Calculated properties

SrPbTe₂ (R3̄m, rhombohedral)
functional: DFT-LDA
computed bandgap energy: 1.42 eV